| crystal | symmetry | system | functional | lowest optical phonon at the zone centre (negative if imaginary) [cm⁻¹] |
|---|---|---|---|---|
| Be₃MgSeTe₃ | R3m | -0.8% uniaxial strain along [0001] | PET-OMat-S (machine-learned potential) | 36.53 |
| CsLuO₂ | P6₃/mmc | - | PET-OMAD-S (machine-learned potential) | 55.21 |
| MgLaRhGe₂ | I4̄m2 | - | HSE03 | 101.6 |
| YSc2Au3 | P4/mmm | - | DFT (PBEsol) | 49.35 |